VTi2SiC4 [P3m1] by r2SCAN+rVV10 → mean density of states in a window of roughly ±0.2 eV centred on EF 0.407 states/eV per atom